tetragonal Sc₃PdAg₂ intermetallic (space group P4/mmm), V_Pd (q = 0) center, 24-atom host supercell, chemical potentials taken from the elemental phases by BEEF-vdW (remark: doubtful: it includes the strain energy of another functional's geometry) → formation energy E_f 2.44 eV
Cr3Ir (space group Pm-3n), Sn substituting for Ir, 1 in 8 by OFR2 (remark: doubtful: it includes the strain energy of another functional's geometry) → energy of substitution 1.27 eV
orthorhombic ZnAlNO (space group Pca2₁), (100) face, 5.5 Å thick by HSEsol → computed lowest direct band-gap energy E_dir 3.301 eV
monoclinic yttrium silicide YSi (space group P2₁/m) by optPBE-vdW → density of states within about 0.4 eV of the Fermi energy 0.546 states/eV per atom